DFT results

| crystal | space group | method | remark | ΔHf [eV per atom] |
|---|---|---|---|---|
| Ru₃Si₂Zr | P3̄m1, trigonal | HSE | doubtful: it includes the strain energy of another functional's geometry | -0.92 |
| I₄In₂Pb | C2/m, monoclinic | MACE-MPA-0 (machine-learned potential) | - | -0.68 |
| GaO₄ScZn | Imma, orthorhombic | r2SCAN+D3(BJ) | - | -2.60 |
| LiNaS₄Ta₂ | P3̄m1, trigonal | DFT-LDA | - | -1.43 |